Simulation summary

Task: estimate the DFT (r2SCAN) result for NdTh8 (I4/mmm).
Answer: rigidity modulus 37 GPa and modulus of elasticity in tension 90 GPa